Computed values

| Crystal | Space group | Case | Functional | Remark | Result |
|---|---|---|---|---|---|
| V_O–N complex near the o-Hf0.5Zr0.5O2(100)/a-SiO2 interface | - | 0.7 Å beyond interface 1, inside orthorhombic Hf0.5Zr0.5O2 | TASK | one site in one model; shallow levels aren't counted; the defect moves or rebonds away from this site; includes a wider rearrangement of the stack; a more oxidized form may be more stable; its depth differs with its charge | preferred charge state with EF at the top of the valence band of orthorhombic Hf0.5Zr0.5O2 5 e |
| Al(CH3)2 adsorbed on Al-terminated RuAl(100) precovered with 2.5 Me-amd per nm² | - | 1.61 nm² cell, Me-amd: N,N'-dimethylacetamidinate | rev-vdW-DF2 | this method missed its lab check on clean surfaces; the clean surface's cell may differ in width | adsorption energy penalty vs. the clean surface (positive = weaker binding) 0.17 eV |
| low quartz (SiO2) | - | F in an interstitial position, net magnetization 1 μB (q = 0), 0 μB (q = -1) | HSE06 | - | charge-state transition level (0/-) referenced to the VBM 2.06 eV; charge-state transition level (0/-) under the CBM 5.77 eV |
| amorphous Al2O3 between TiN(001) electrodes | - | N on O's site (2.1 Å into the amorphous Al2O3 from the electrode's outer plane; nearest its centre are N at 0.0 Å, Al at 1.8 Å and Al at 1.9 Å) in a stack | PBEsol on r²SCAN geometries | atoms' shifts narrowly missed their lab check; one small model of the interface; the stack has a lower, rebuilt form | change in N 1s binding energy on introducing the defect (initial-state model, 2-atom average at 2.8 Å from the defect centre) -0.07 eV; defect-induced ΔEB(O 1s) (initial state, one atom 3.0 Å from the defect center, lower of 2 distinct values there) -0.23 eV; defect-induced chemical shift of the oxygen 1s binding energy (initial state, one atom, higher-valued of 2 environments at 3.0 Å from the defect centre) -0.15 eV; defect-induced initial-state ΔEB(O 1s) for one atom at a distance of 3.1 Å from the defect center -0.08 eV; change in N 1s binding energy on introducing the defect (initial-state model, 2-atom average at 3.1 Å from the defect centre) -0.04 eV; defect-induced initial-state ΔEB(Al 2p) for one atom at a distance of 3.3 Å from the defect center -0.23 eV |
| β-Si3N4(10-10) with 4.5 HBr/nm² adsorbed on the bare surface | - | 1.32 nm² surface cell | r²SCAN+rVV10 | a rebuilt layer, which a real surface needn't reach | shift of the vacuum level from the unmodified surface, relative to the potential deep in the slab -0.48 eV |
| cubic ordered In0.25Al0.75As | P-43m, No. 215 | Fe substituting for In, ordered alloy | r²SCAN with HSE06 band edges | less sure for a partly filled d or f shell; this method missed its lab check | charge-state transition level (0/-) referenced to the VBM 1.11 eV; charge-state transition level (0/-) under the CBM 1.04 eV |
| initial transition state for cleaving the Si-Si bond of SiF3-Si(OH)3 (cluster model of Si) with aqueous HF2⁻ | - | 3 further explicit waters, etchant at 1 mol/L, associative path; at this point: Si-F forms | B3LYP-D4/C-PCM | - | Si-Si bond distance (bond to the leaving group) 2.349 Å; absolute value of the imaginary frequency 144 cm^-1; bond-forming Si–F distance 2.283 Å; ∠(incoming group···central atom–leaving group) 82 degrees |
| diamond-cubic Ge | Fd-3m, No. 227 | N-vacancy complex, minimum-energy configuration at every charge state | HSE06 | the spin is unsure | Fermi level above EV at which the stable charge state changes between -1 and -2, for a hydrostatic volume change of -1.5% 0.448 eV; Fermi level above EV at which the stable charge state changes between -1 and -2, for a hydrostatic volume change of +1.5% 0.460 eV; Ev-referenced -1/-2 charge-state transition energy at -2% biaxial strain in the (001) plane, most favourable orientation 0.248 eV; Ev-referenced -1/-2 charge-state transition energy at +2% biaxial strain in the (001) plane, most favourable orientation 0.231 eV; thermodynamic transition level (-1/-2) relative to the valence band maximum, uniaxial stress along [110] giving -1% strain, energetically preferred orientation 0.342 eV; thermodynamic transition level (-1/-2) relative to the valence band maximum, uniaxial stress along [110] giving +1% strain, energetically preferred orientation 0.415 eV |
| Cu | Fm-3m | randomly placed Mo atoms on Cu sites, 12.0 per 100 lattice sites, begun with parallel moments | r²SCAN on PBEsol geometries | this functional tends to overestimate metals' moments; relaxed without spin | average local moment magnitude 0.01 Bohr magnetons; maximum magnitude of the on-site magnetic moment 0.54 Bohr magnetons |
| atomic F adsorbed on Si-terminated MnP-type RhSi(011) (axes b < a < c) precovered with 10.1 F per nm² | - | surface cell area 1.58 nm² | optB88-vdW//rev-vdW-DF2 | the same calculation in rev-vdW-DF2 missed its lab check on clean surfaces; the surface itself rearranges; the layer has a lower arrangement that the search missed; may include a further rebuilding of the surface | adsorption energy E_ads (negative = bound) -5.08 eV |
| diamond(100)-(2×1), with one H on each dimer atom | - | etch step (*C)2(*CH)CH + H2O(g) → (*C)(*CH)CH(OH) + *CH (H2O breaking the C-C back bond), 1.01 nm² cell | HSE06-D3(BJ)//r²SCAN+rVV10 with a CCSD(T) cluster correction | r2SCAN+rVV10 missed its lab check on barriers | energy barrier from the adsorbed reactants to the transition state 5.56 eV; ΔE‡ measured from the separated reactants 5.46 eV; energy barrier for the reverse reaction 1.85 eV; overall reaction barrier, taken as the greatest climb from any state to one after it 5.56 eV |
| indium zinc oxide (amorphous, 1 In per 1 Zn) | - | O atom (bonded to 4 In; 3.60 Å from the defect) at interstitial H (charge -1; as a hydroxyl; nearest metals In at 2.6 Å, In at 2.7 Å, In at 3.2 Å, In at 3.2 Å and In at 3.4 Å) | LAK on r²SCAN geometries | such values missed their lab check; a learned potential made the glass; it may ionize in a larger cell; metals trap two of the electrons, and in HSE06 such forms are almost never as stable as charge +1 | C_Q(¹⁷O) 3.24 MHz |
| clean (111) surface of iridium | - | N atom (bonded to 2 C and Hf) of intact adsorbed HfCp(NMe2)3, at a coverage of 0.98/nm² | RPBE ΔSCF on r²SCAN+rVV10 geometries | its lab check passed, but had no case like this; partly dissociated, with a bond stretched by over 18%; the hole is probably overscreened in this small cell; a charge-transfer final state, so the main line may lie higher | BE(N 1s) relative to the Fermi edge with single-line experimental calibration 397.65 eV |
| As vacancy near where Al2O3 meets the cation-terminated (001) face of In0.5Ga0.5As | - | depth 7.9 Å into In0.5Ga0.5As from interface 1 (top cation-terminated In0.5Ga0.5As(001)/Al2O3 interface), bonded to 2 Ga and 2 In | r2SCAN | one site in one model; one charge is only metastable; the same calculation in HSE06 missed its lab check | (+1/0) charge transition level above the VBM of In0.5Ga0.5As 0.49 eV |
| Si-terminated CoSi2(111)/β-Si3N4(0001) coincidence interface with Ta on the Co site | - | one impurity atom per 0.49 nm², near-coincidence match of 4:1 surface cells, in-plane rotation 0°, misfit accommodated by straining Si3N4 -1.2% and -1.2% | r2SCAN | not checked against measurements; an idealized interface, with no sites tried inside the Si3N4; depends on the coverage, as the cell is narrow; the fracture surfaces are metastable | free-surface segregation energy from its most stable form, off the lattice sites beside an empty Co site, in bulk CoSi2 (negative if bound) (solute on the CoSi2 fracture surface) -1.16 eV |
| reaction MoO2(acac)2* → MoO2(CH3C(O)CC(CH3)O)(acac)* + H* on Mo(110) precovered with 4.6 H per nm² | - | 1.75 nm² cell, acac: acetylacetonate | harmonic transition-state theory on r²SCAN+rVV10//rev-vdW-DF2 | the same calculation in rev-vdW-DF2 missed its lab check on clean surfaces' barriers; may be too fast, as any rise to the separated fragments isn't counted | log10 of the reactive uptake coefficient at 300 °C, excluding site blocking by the layer 0.0 |
| diamond cubic Si | Fd-3m | Pt on Si's site | HSE06 | not converged with the cell's size; unreliable, as a larger cell changes the relaxation energy greatly | structural relaxation energy after a defect of charge +1 captures an electron 0.23 eV |
| amorphous In-Ga-Zn oxide (In:Ga:Zn = 2:3:1) | - | O atom (bonded to 4 In at 2.10 to 2.24 Å), defect-free, quenched sample 5 | r²SCAN with semicore states | such values missed their lab check; a learned potential made the glass | C_Q(¹⁷O) -1.44 MHz |
| indium zinc oxide (amorphous, 2 In per 1 Zn) | - | O atom (bonded to 2 In and 1 Zn; 2.85 Å from the defect) at an O vacancy (charge +2; the missing O was bonded to 3 In and 1 Zn; nearest metals Zn at 2.1 Å, In at 2.4 Å, In at 2.5 Å, In at 3.0 Å and Zn at 3.7 Å) | r2SCAN | such values missed their lab check; a learned potential made the glass; includes a lasting rearrangement of the glass | C_Q(¹⁷O) 5.91 MHz; η (EFG) 0.65 |
| HF-induced splitting of AlCl2(H2O)-NH2 (AlN model cluster) at its Al–N bond under aqueous conditions | - | 1 M etchant, 3 more waters treated explicitly, bond from the metal to the incoming group forms first | r²SCAN-D4/SMD//B3LYP-D4 | this method missed its lab check; the change with temperature is unreliable; the metal has fewer neighbors than in many solids, so may react far more easily than its film; the metal may hold too few waters; ωB97M-V's barriers on metals are below measured ones | log10(k_Eyring/s⁻¹) per bond at 80 °C with 1 mol/L etchant 4.3 |
| aluminum (111) (clean starting surface, added oxygen coverage 10.9 nm⁻²) | - | recoil ejection of Al from the surface, outward normal kick of 9.519 eV, Al site with 9 Al-Al and 3 Al-O bonds to the surface, 0.68 Å down from the uppermost atom, 0.83 nm² surface cell at 0 K, one trajectory | r²SCAN molecular dynamics | - | restoring force F acting on the recoiling Al atom at 6.62 fs 1.27 eV/Å; restoring force F acting on the recoiling Al atom at 13.46 fs 0.64 eV/Å; restoring force F acting on the recoiling Al atom at 19.24 fs 1.50 eV/Å; restoring force F acting on the recoiling Al atom at 26.53 fs 4.47 eV/Å; restoring force F acting on the recoiling Al atom at 33.54 fs 2.93 eV/Å; restoring force F acting on the recoiling Al atom at 43.32 fs 2.43 eV/Å |
| a-In–Ga–Zn–O with cation ratio In:Ga:Zn = 1:4:1 | - | O atom (bonded to 2 Ga and 1 Zn; 3.55 Å from the defect) at interstitial H (charge +1; as a hydroxyl; nearest metals Ga at 2.3 Å, Zn at 2.3 Å, Ga at 2.4 Å, Ga at 2.5 Å and In at 2.8 Å) | HSE06 on r²SCAN geometries | such values missed their lab check; a learned potential made the glass; the sign means little, as η is near 1 | C_Q(¹⁷O) 5.97 MHz |
| clean strained-Si (001) surface (2×1, +1.5% in-plane strain) | - | neutral S atom on Si's site, 2.44 nm² surface cell | rev-vdW-DF2//r²SCAN+rVV10 | r2SCAN+rVV10 missed its lab check; its electronic state is in doubt; may include the trapping of the dopant's carrier; the reference's carrier lies at the surface, so it depends on that one's depth | segregation energy from the ninth to the top atomic layer, negative if favourable -2.75 eV; segregation energy from layer 9 to layer 3 (beneath a dimer row), negative if favorable -1.10 eV; ΔE(9→4) between dimer rows, negative when favorable -0.24 eV; energy of the atom in the sixth layer relative to the ninth layer -0.17 eV |
| H-H bond scission in adsorbed H2 to give 2 H* on Rh(211) precovered by 5.6 Cl nm⁻² | - | surface cell area 1.07 nm² | r²SCAN+rVV10//rev-vdW-DF2 | the same calculation in rev-vdW-DF2 missed its lab check on clean surfaces' barriers; the slab's lower magnetic state isn't used; the top lies below the separated reactants or products | ETS − EIS, with the adsorbed reactant as initial state -0.03 eV; reverse activation barrier from the separately adsorbed products 0.51 eV; transition-state energy relative to the gas-phase reactant -0.47 eV; transition-state destabilization relative to the clean surface, both energies referenced to the gas (positive = less stable) 0.28 eV |
| uncovered amorphous Al2O3 surface | - | one impact of a neutral 50 eV Ar atom, θ = 0°, aim point 0.1 Å from the topmost Al, impact parameter 0.10 Å to an Al 0.5 Å below the top and 1.69 Å to an O at the top, T = 0 K, depth positive below the host's top atom, negative above | r²SCAN molecular dynamics | one trajectory, not a mean; a learned potential made the glass | depth of the incident particle at 39.1 fs -0.42 Å; depth of the incident particle at 65.2 fs -0.68 Å; depth of the incident particle at 89.1 fs -0.99 Å; depth of the incident particle at 113.2 fs -1.34 Å; depth of the incident particle at 136.3 fs -1.69 Å |
| monoclinic Ga1 In1 O4 Zn1 | P2/m, No. 10 | complex of a Zn vacancy and Sn substituting for In, with an ordered cation distribution, In sublattice site surrounded by 6 O at 2.19 Å on average, net spin moment 1 μB when the charge is 0 and 0 μB when it is -1 | HSE06 | one charge is never the lowest (negative U); the carrier changes its orbital on the way; such barriers missed their lab check, and real ones can be far lower | electron capture barrier Eb (classical, CCD, initial charge state q = 0) 0.10 eV; Marcus-theory energy barrier to electron capture, initial charge 0 0.24 eV; Marcus barrier for valence-band hole capture by the -1 charge state 0.02 eV |
| an O vacancy near the interface of SiO2 on the polar faces of 4H-SiC (model 3) | - | 3.2 Å into the amorphous SiO2 from interface 1, the Si face, (0001), of 4H-SiC against SiO2, at a site bonded to 2 Si | HSE06 | one site in one model; one charge is only metastable; this method missed its lab check; includes rebonding | E_vert(+1 → 0) − EV in 4H-SiC 3.27 eV; energy gained by relaxing the defect in charge state 0 from the geometry of charge state +1 4.02 eV; ΔQ (+1/0) 7.0 amu^½ Å |
| HfZrO4 | Pc | Si on Hf's site next to a vacancy of O, on the O site with 2 Hf + 2 Zr neighbours at a mean 2.19 Å, net spin 1 μB at charge +1 and 0 μB at charge 0, in a metastable form at charge 0 | HSE06 | one charge is never the lowest (negative U); such energies were too low in their lab check | photon energy of vertical emission on electron capture at charge +1, if radiative 0.57 eV; vertical optical ionization energy, electron to the conduction band, initial charge state 0 2.31 eV |
| reaction SiF2N(CH3)2* → N(CH3)2* + SiF2* on Si/Ti-terminated C54-TiSi2(131) (axes a < b < c) | - | - | r²SCAN+rVV10//rev-vdW-DF2 | not checked against measurements | reaction energy for separately adsorbed reactants and products 0.38 eV |
| hydrogenated amorphous Si network (H12Si108) in which 10% of the atoms are H | - | reaction Si-H + H2S → Si-SH + H2 of one molecule with one Si-H bond, at one 1.49 Å bond picked as typical, with the attacked Si bonded to 2 H and 2 Si, and the leaving H to 1 Si, with the molecule beside it, before it reacts | r²SCAN+rVV10 | a learned potential made the glass | QTAIM charge of the attacked Si center 1.32 e; AIM charge on the departing hydrogen atom -0.65 e; atoms-in-molecules (AIM) net charge of the molecule's sulfur 0.02 e; AIM charge on the hydrogen atom being transferred -0.05 e |
| cubic ordered Ga0.75Al0.25P | P-43m, No. 215 | W substituting for Al, ordered alloy | HSE06 | - | zero-phonon energy for hole capture at a centre of charge 0 1.18 eV; lattice relaxation energy for hole capture by the 0 charge state 0.08 eV; PL peak position for radiative hole capture by the 0 charge state 1.09 eV; spectral width of the emission at T = 300 K (h⁺ capture, initial q = 0) 0.15 eV |
| 4H-SiC | - | complex of S substituting for C and B substituting for C, 4H structure, net charge +1, Cs-symmetric geometry | PBEsol at r²SCAN's lattice | - | ⟨d(B–Si)⟩ over 4 Si neighbors of the defect B 1.904 Å |